{"compound": "monoclinic In4PAsBiSb", "space_group": "Pm", "method": "DFT (PBEsol)", "formation energy per atom [eV atom⁻¹]": -0.05}
{"compound": "tetragonal CuPt4Mn3", "space_group": "P4/mmm", "method": "DFT (r2SCAN)", "remark": "not the ground state; doubtful: it relaxed to a cell whose proportions differ from the given one's by over 8%", "formation energy per atom [eV atom⁻¹]": -0.56}
{"compound": "tetragonal Ga2IrSc5", "space_group": "I4/mmm", "method": "optB88-vdW", "remark": "doubtful: it includes the strain energy of another functional's geometry", "formation energy per atom [eV atom⁻¹]": -0.56}
{"compound": "tetragonal Zn2Ag3Nb", "space_group": "P4/mmm", "method": "BEEF-vdW", "formation energy per atom [eV atom⁻¹]": 0.09}
{"compound": "VTe2", "space_group": "P-6m2", "system": "spins ferromagnetic", "method": "rev-vdW-DF2", "formation energy per atom [eV atom⁻¹]": -0.28}
{"compound": "tetragonal MgLiAsO4", "space_group": "I-4", "method": "TM", "formation energy per atom [eV atom⁻¹]": -2.01}
{"compound": "Ag7Pt2", "space_group": "I4/mmm", "method": "PET-OMat-S (machine-learned potential)", "formation energy per atom [eV atom⁻¹]": 0.00}
{"compound": "orthorhombic InAu4Sb3", "space_group": "Cmmm", "method": "BEEF-vdW", "formation energy per atom [eV atom⁻¹]": -0.04}
{"compound": "tetragonal VPbO2H", "space_group": "P4/mmm", "method": "hybrid DFT (HSE06)", "formation energy per atom [eV atom⁻¹]": -1.41}
{"compound": "tetragonal SnAlAu2Ba", "space_group": "P4/nmm", "method": "DFT (r2SCAN)", "formation energy per atom [eV atom⁻¹]": -0.66}
{"compound": "monoclinic Li2SrSe2", "space_group": "C2/c", "method": "PET-OMat-S (machine-learned potential)", "formation energy per atom [eV atom⁻¹]": -1.48}
{"compound": "monoclinic Al3GaTlO8", "space_group": "Cm", "method": "DFT (PBEsol)", "formation energy per atom [eV atom⁻¹]": -2.19}
{"compound": "PbZn7O8", "space_group": "P3m1", "method": "DFT (LDA)", "remark": "doubtful: it includes the strain energy of another functional's geometry", "formation energy per atom [eV atom⁻¹]": -1.63}
{"compound": "orthorhombic TaSi", "space_group": "Cmmm", "method": "LAK", "formation energy per atom [eV atom⁻¹]": -0.16}
{"compound": "tetragonal Cu2LiSc2", "space_group": "I4/mmm", "method": "MACE-MPA-0 (machine-learned potential)", "formation energy per atom [eV atom⁻¹]": -0.09}
{"compound": "trigonal MoW2NbS8", "space_group": "P3m1", "method": "MS0", "remark": "doubtful: it includes the strain energy of another functional's geometry", "formation energy per atom [eV atom⁻¹]": -0.84}
{"compound": "SrMg2Au2Si2", "space_group": "R-3m", "method": "DFT (r2SCAN)", "formation energy per atom [eV atom⁻¹]": -0.55}
{"compound": "trigonal V2SnS5Te", "space_group": "P3m1", "method": "r²SCAN+D3(BJ)", "formation energy per atom [eV atom⁻¹]": -0.64}
{"compound": "Ni5PdSi3", "space_group": "Amm2", "method": "hybrid DFT (HSE06)", "remark": "doubtful: it includes the strain energy of another functional's geometry", "formation energy per atom [eV atom⁻¹]": -0.58}
{"compound": "Ti4CrMoCo2", "space_group": "P4/mmm", "method": "PET-OMat-S (machine-learned potential)", "formation energy per atom [eV atom⁻¹]": -0.23}
{"compound": "cubic InTaF3", "space_group": "Pm-3m", "method": "DFT (r2SCAN)", "remark": "doubtful: a missing or small moment may come from starting with too little spin, or none", "formation energy per atom [eV atom⁻¹]": -1.62}
{"compound": "γ-SnCu3", "space_group": "Fm-3m", "method": "hybrid DFT (HSE06)", "formation energy per atom [eV atom⁻¹]": -0.02, "expt.": "SnCu3 (phase not stated): formation enthalpy -30.1 kJ/mol"}
{"compound": "trigonal MgPbSrH6", "space_group": "P3m1", "method": "DFT (r2SCAN)", "formation energy per atom [eV atom⁻¹]": -0.15}
{"compound": "tetragonal Cs2TeCl4I2", "space_group": "I4/m", "method": "vdW-DF3-opt1", "formation energy per atom [eV atom⁻¹]": -1.42}
{"compound": "tetragonal AgCu2", "space_group": "I4/mmm", "method": "RPA@r²SCAN", "formation energy per atom [eV atom⁻¹]": 0.07}
{"compound": "CuNi2InSb", "space_group": "P3m1", "method": "DFT (r2SCAN)", "formation energy per atom [eV atom⁻¹]": -0.11}
{"compound": "rhombohedral In7P4Sb3", "space_group": "R3m", "method": "MACE-MPA-0 (machine-learned potential)", "formation energy per atom [eV atom⁻¹]": -0.13}
{"compound": "tetragonal TiHfSr2Se6", "space_group": "P4mm", "method": "hybrid DFT (HSE06)", "remark": "doubtful: it includes the strain energy of another functional's geometry", "formation energy per atom [eV atom⁻¹]": -1.52}
{"compound": "orthorhombic Ni2PtFe3", "space_group": "Pmma", "method": "SevenNet-0 (machine-learned potential)", "formation energy per atom [eV atom⁻¹]": -0.06}
{"compound": "monoclinic NbTa2SbO10", "space_group": "Cm", "method": "SCAN", "remark": "doubtful: it includes the strain energy of another functional's geometry", "formation energy per atom [eV atom⁻¹]": -2.59}
{"compound": "tetragonal In2O2Te", "space_group": "I4/mmm", "method": "DFT (PBEsol)", "formation energy per atom [eV atom⁻¹]": -0.93}
{"compound": "tetragonal MnPdSrGe2", "space_group": "I-4m2", "method": "SCAN", "remark": "doubtful: it includes the strain energy of another functional's geometry", "formation energy per atom [eV atom⁻¹]": -0.66}